Within RPBE//rev-vdW-DF2, surface-bound Al(CH3CH(CH2)CH3)3I on Al3Ti(110) with aluminum termination (remark: the same calculation in rev-vdW-DF2 missed its lab check) is found to have an E_f (vs. Al(s), CH4(g), HI(g), H2(g)) of 8.78 eV.